First-principles data

| Compound | Symmetry | System | Method | E_vac − EF [eV] |
|---|---|---|---|---|
| ScRhZn4 | F-43m | (111) surface, ending in 3 Zn over Rh | r²SCAN | 4.35 |
| WBe22 | Fd-3m, cubic | (110) surface plane, 2 Be termination above 2 Be and 2 Be | r²SCAN | 4.38 |